## CH3CH2CHCH2* dissociation to CH3CHCHCH2* + H* at the (10-15) surface of ruthenium
harmonic transition-state theory on optB88-vdW//rev-vdW-DF2 results
remark: the same calculation in rev-vdW-DF2 missed its lab check on barriers
log₁₀ of the forward rate constant k_f (s⁻¹) at 200 °C: 12.3
log₁₀ of the forward rate constant k_f (s⁻¹) at 300 °C: 12.5
log₁₀ of the forward rate constant k_f (s⁻¹) at 400 °C: 12.7
log10 k_b (s⁻¹ per site, unit coverages) at 300 °C: 6.2
log10 of the reactive sticking probability at 300 °C: 0.0

## Mo(CO)6(a) → Mo(CO)5(a) + CO(a) on oxygen-precovered molybdenum (110) at 11.4 O nm⁻², surface cell area 1.75 nm²
harmonic transition-state theory on optB88-vdW//rev-vdW-DF2 results
remark: the same calculation in rev-vdW-DF2 missed its lab check on clean surfaces' barriers; the layer rearranges into a higher form than its reference, and a lower one may exist; the layer has a lower arrangement that the search missed; may be too fast, as any rise to the separated fragments isn't counted
log₁₀ of the forward rate constant k_f (s⁻¹) at 200 °C: 6.9
log₁₀ of the forward rate constant k_f (s⁻¹) at 300 °C: 7.9
log₁₀ of the forward rate constant k_f (s⁻¹) at 400 °C: 8.6